DFT results

polar orthorhombic HfO2 (space group Pca2_1) with 12.5% of the cations replaced by Ta and 6.25% of the anions replaced by N, zero stress, one Hf28Ta4O60N4 SQS supercell, best unconstrained minimum-energy path found for switching 32 f.u. by r²SCAN+rVV10 => average volume per cation in the transition-state structure 32.65 Å3, theoretical band gap (at the transition state) 3.51 eV
monoclinic (P21/c) HfO2 with Gd on 6.25% of the cation sites and compensating vacancies on 1.56% of the O sites, clamped to the polar phase's (001) plane at -3% biaxial strain, in its own lowest orientation, one quasi-random Hf30Gd2O63 cell by r²SCAN+rVV10 => V/N_cation 33.42 Å3, average in-plane stress (positive = tensile, negative = compressive) -14.8 GPa
P21/c ZrO2 with 3.12% of the cations replaced by Ba, charge-balanced by O vacancies at 1.56% site concentration, in-plane lattice fixed to the polar phase's (001) plane at -3% biaxial strain, most stable orientation of this phase, one Zr31BaO63 special quasirandom structure by r²SCAN+rVV10 => V/N_cation 33.81 Å3, average in-plane stress (positive = tensile, negative = compressive) -13.2 GPa
sphalerite-type GaN with Ca and Zr occupying 4.17% and 4.17% of the cation sublattice, respectively, zero stress, one Ga44Ca2Zr2N48 special quasirandom structure (SQS) by r²SCAN+rVV10 => V/N_cation 23.40 Å3
Ba-doped tetragonal (P42/nmc) HfO2 with Ba on 9.38% of cation sites and compensating vacancies on 4.69% of O sites, zero stress, one Hf29Ba3O61 special quasirandom structure (SQS) by r²SCAN+rVV10 (remark: the tetragonal cell is distorted, and is tetragonal only on average) => V/N_cation 34.24 Å3
In-doped antipolar orthorhombic Pbca Hf0.5Zr0.5O2 with 18.8% In on the cation sites and 4.69% charge-compensating O vacancies on the O sites, zero stress, one Hf13Zr13In6O61 special quasirandom structure (SQS) by r²SCAN+rVV10 => V/N_cation 33.56 Å3
wurtzite-type Ga0.75Sc0.25N with lanthanum substituted on 8.33% of the cation sites, zero stress, one Ga32Sc12La4N48 special quasirandom structure (SQS) by r²SCAN+rVV10 => V/N_cation 25.33 Å3, lattice constant ratio (c/a) 1.571, mean wurtzite internal parameter u 0.3877
polar orthorhombic (Pca21) ZrO2 with La on 3.12% of the cation sites, Ga on 3.12% of the cation sites and compensating vacancies on 1.56% of the O sites, stress-free, one quasi-random Zr30LaGaO63 cell by r²SCAN+rVV10 => V/N_cation 33.98 Å3, mean anion polar displacement (fluorite reference) 0.281 Å
wurtzite AlN with Gd on 16.7% of the cation sites, (0001) film at +3% biaxial strain, one quasi-random Al40Gd8N48 cell by r²SCAN+rVV10 => V/N_cation 23.86 Å3, lattice constant ratio (c/a) 1.500, mean wurtzite internal parameter u 0.3959, average in-plane stress (positive = tensile, negative = compressive) 9.8 GPa
ZrO2:Sr (Pca2₁, 3.12% cation-site substitution, 1.56% of O sites vacant for charge balance), (111) film, +3% biaxial strain, one Zr31SrO63 SQS by r²SCAN+rVV10 => V/N_cation 35.22 Å3, mean anion polar displacement (fluorite reference) 0.228 Å, average in-plane stress (positive = tensile, negative = compressive) 7.5 GPa
Ti-doped polar orthorhombic Hf0.5Zr0.5O2 (Pca2₁) with Ti on 3.12% of cation sites, stress-free, one SQS (Zr16Hf15TiO64), homogeneous switching, polar layers become spacers and spacers become polar by r²SCAN+rVV10 (remark: another path to the same state is lower) => average volume per cation in the transition-state structure 35.60 Å3, theoretical band gap (at the transition state) 3.88 eV
wurtzite-type GaN with yttrium substituted on 8.33% of the cation sites, (0001) layer, +3% biaxial strain, one quasi-random Ga44Y4N48 structure, lowest polarization-inversion path found with no constraint on the path, 48 formula units by r²SCAN+rVV10 => average volume per cation in the transition-state structure 24.75 Å3, transition-state c/a ratio 1.550, theoretical band gap (at the transition state) 1.77 eV
Mg-Ta co-doped h-BN-like AlN (16.7% Mg, 8.33% Ta of cation sites), constrained to be planar, epitaxial constraint: wurtzite-phase (0001), biaxial strain -3%, single quasirandom configuration, Al36Mg8Ta4N48 by r²SCAN+rVV10 => V/N_cation 19.12 Å3, lattice constant ratio (c/a) 1.505, average in-plane stress (positive = tensile, negative = compressive) -51.3 GPa
polar orthorhombic (Pca21) ZrO2 with Si on 6.25% of the cation sites, clamped to the polar phase's (001) plane at 0% biaxial strain, in its own lowest orientation, one quasi-random Zr30Si2O64 cell by r²SCAN+rVV10 => V/N_cation 33.84 Å3, average in-plane stress (positive = tensile, negative = compressive) -0.5 GPa
polar orthorhombic Hf0.5Zr0.5O2 (space group Pca2_1) with 3.12% of the cations replaced by Al and 1.56% of the anions replaced by F, zero stress, one Zr16Hf15AlO63F SQS supercell, best unconstrained minimum-energy path found for switching 32 f.u. by r²SCAN+rVV10 => average volume per cation in the transition-state structure 33.49 Å3, theoretical band gap (at the transition state) 4.76 eV
P21/c ZrO2 with 12.5% of the cations replaced by Gd, charge-balanced by O vacancies at 3.12% site concentration, in-plane lattice fixed to the polar phase's (001) plane at -2% biaxial strain, most stable orientation of this phase, one Zr28Gd4O62 special quasirandom structure by r²SCAN+rVV10 => V/N_cation 34.88 Å3, average in-plane stress (positive = tensile, negative = compressive) -8.5 GPa
wurtzite-type GaN with lanthanum substituted on 33.3% of the cation sites, (0001) film, -3% biaxial strain, one Ga32La16N48 SQS by r²SCAN+rVV10 => V/N_cation 27.52 Å3, lattice constant ratio (c/a) 1.724, mean wurtzite internal parameter u 0.3706, average in-plane stress (positive = tensile, negative = compressive) -5.0 GPa
sphalerite-type GaN with Ca and Hf occupying 25% and 25% of the cation sublattice, respectively, zero stress, one Ga24Ca12Hf12N48 special quasirandom structure (SQS) by r²SCAN+rVV10 => V/N_cation 27.41 Å3
wurtzite-type AlN with scandium substituted on 8.33% of the cation sites, (0001) film, +1% biaxial strain, one Al44Sc4N48 SQS by r²SCAN+rVV10 => V/N_cation 21.58 Å3, lattice constant ratio (c/a) 1.560, mean wurtzite internal parameter u 0.3876, average in-plane stress (positive = tensile, negative = compressive) 4.1 GPa
polar orthorhombic (Pca21) HfO2 with Ti on 6.25% of the cation sites, (111) film at +3% biaxial strain, one quasi-random Hf30Ti2O64 cell, lowest unconstrained path found for polarization reversal in 32 formula units by r²SCAN+rVV10 (remark: the saddle is unconfirmed) => average volume per cation in the transition-state structure 35.08 Å3, theoretical band gap (at the transition state) 3.83 eV
wurtzite Zn0.67Mg0.33O with uncompensated vacancies on 6.25% of the O sites, stress-free, one quasi-random Zn32Mg16O45 cell by r²SCAN+rVV10 => V/N_cation 22.70 Å3, lattice constant ratio (c/a) 1.587, mean wurtzite internal parameter u 0.3864
polar Pca2₁ phase of HfO2 with 12.5 cat.% In and 12.5 cat.% Nb, zero stress, single Hf24In4Nb4O64 SQS, homogeneous polarization switching via Pbcm, O ions crossing the cation planes by r²SCAN+rVV10 => average volume per cation in the transition-state structure 32.42 Å3, theoretical band gap (at the transition state) 3.54 eV
wurtzite-type AlN with indium substituted on 16.7% of the cation sites, (0001) film, +2% biaxial strain, Al40In8N48 SQS cell, homogeneous polarization switching via the h-BN-like structure by r²SCAN+rVV10 => average volume per cation in the transition-state structure 20.49 Å3, transition-state c/a ratio 1.397, theoretical band gap (at the transition state) 2.82 eV
layered hexagonal (held flat) AlN with Ca on 16.7% of the cation sites and Si on 16.7% of the cation sites, stress-free, one quasi-random Al32Ca8Si8N48 cell by r²SCAN+rVV10 => V/N_cation 21.05 Å3, lattice constant ratio (c/a) 1.273
polar orthorhombic (Pca21) Hf0.5Zr0.5O2 with Sn on 12.5% of the cation sites, stress-free, one quasi-random Hf14Zr14Sn4O64 cell, uniform polarization reversal through the tetragonal structure by r²SCAN+rVV10 (remark: the tetragonal structure is no minimum here, so the path may pass by others) => average volume per cation in the transition-state structure 33.48 Å3, theoretical band gap (at the transition state) 4.27 eV
wurtzite AlN with Y on 8.33% of the cation sites, stress-free, one quasi-random Al44Y4N48 cell by r²SCAN+rVV10 => V/N_cation 21.79 Å3, lattice constant ratio (c/a) 1.586, mean wurtzite internal parameter u 0.3845
polar orthorhombic (Pca21) Hf0.5Zr0.5O2 with Gd on 6.25% of the cation sites and compensating vacancies on 1.56% of the O sites, (001) film at +3% biaxial strain, one quasi-random Hf15Zr15Gd2O63 cell by r²SCAN+rVV10 => V/N_cation 35.42 Å3, mean anion polar displacement (fluorite reference) 0.231 Å, average in-plane stress (positive = tensile, negative = compressive) 10.7 GPa
polar orthorhombic (space group No. 29) ZrO2 co-substituted with Al (3.12% of cation sites) and Sc (3.12% of cation sites) plus compensating O-site vacancies (1.56% of O sites), zero stress, one Zr30AlScO63 SQS supercell, best unconstrained minimum-energy path found for switching 32 f.u. by r²SCAN+rVV10 => average volume per cation in the transition-state structure 33.81 Å3, theoretical band gap (at the transition state) 4.06 eV
polar orthorhombic (Pca21) Hf0.5Zr0.5O2 with Ge on 18.8% of the cation sites, stress-free, one quasi-random Hf13Zr13Ge6O64 cell, lowest unconstrained path found for polarization reversal in 32 formula units by r²SCAN+rVV10 (remark: the polar phase is strongly distorted) => average volume per cation in the transition-state structure 32.71 Å3, theoretical band gap (at the transition state) 3.85 eV
wurtzite-type Al0.75Sc0.25N with boron substituted on 12.5% of the cation sites, zero stress, one Al30Sc12B6N48 special quasirandom structure (SQS) by r²SCAN+rVV10 => V/N_cation 21.51 Å3, lattice constant ratio (c/a) 1.518, mean wurtzite internal parameter u 0.3897
ZrO2 in the polar orthorhombic Pca2_1 structure with Ca replacing 3.12% of the cations and O vacancies on 1.56% (compensating) and 1.56% (uncompensated) of the O sites, zero stress, single Zr31CaO62 SQS, homogeneous polarization switching via Pbcm, O ions crossing the cation planes by r²SCAN+rVV10 => average volume per cation in the transition-state structure 33.05 Å3, theoretical band gap (at the transition state) 1.32 eV
HfO2:Fe (Pca2₁, 12.5% cation-site substitution, 3.12% of O sites vacant for charge balance), zero stress, single Hf28Fe4O62 SQS, homogeneous polarization switching via Pbcm, O ions crossing the cation planes by r²SCAN+rVV10 (remark: includes an atom's hop to another site) => average volume per cation in the transition-state structure 32.32 Å3, theoretical band gap (at the transition state) 1.60 eV